Simulation summary

Calculations on the junction between Zn0.8125Mg0.1875Se0.4375Te0.5625 and Al0.6875Ga0.3125As0.375Sb0.625 grown on InP(110) with HSE06 with spin–orbit coupling (remark: this method failed a lab check: barrier for electrons) yield a conduction band offset ΔEc (positive if lower in Zn0.8125Mg0.1875Se0.4375Te0.5625) of 0.127 eV. Calculations on ReTi on amorphous Al2O3 with r2SCAN with HSE06 band edges (remark: a learned potential made the glass; doubtful) yield a p-type SBH of 4.467 eV. Calculations on Fm-3m SrSe(100) on Pnma Sr3SiO(010) with r2SCAN+rVV10 with HSE06 band edges yield a valence band offset ΔEv (positive if lower in Sr3SiO) of -2.97 eV and a conduction band offset ΔEc (positive if lower in Sr3SiO) of -0.71 eV. Calculations on LaZn on Si(111) with r2SCAN with HSE06 band edges (remark: this method failed its lab check) yield an n-type SBH of 0.33 eV and a p-type SBH of 0.78 eV. With r2SCAN+rVV10, we obtain for zinc selenide (110) (F-43m)/AlGaAs2(100) (P-4m2) [zincblende (110)] a reversible work per unit area to separate the interface into two free surfaces of 1.55 J m⁻², a distance between the closest film and substrate atoms of 2.40 Å and an interface dipole of -0.10 eV. With r2SCAN, we obtain for chlorine at an interfacial interstitial position in the WSi2(110)/Si(001) contact (0.56×10¹⁴ per cm²) (remark: another sort of site lies lower; an idealized interface; this method failed its lab check) an energy change on moving the impurity from bulk silicon to the interface of -2.76 eV, an impurity segregation energy (interface minus bulk WSi2) of -8.75 eV and a change in n-type Schottky barrier height (doped − undoped) of 0.02 eV. With r2SCAN+rVV10 with HSE06 band edges, we obtain for a nickel disilicide (110) (Fm-3m) contact on copper gallium sulfide (110) (I-42d) (remark: this method failed a lab check: a barrier's change between two metals on one substrate) an n-type SBH of 1.03 eV and a p-type SBH of 1.16 eV. With r2SCAN with HSE06 band edges, we obtain for a film of crystalline Nb3TaC4 on alumina, interfacial oxygen 2 nm⁻² (remark: a learned potential made the glass; doubtful) a p-type SBH of 3.25 eV.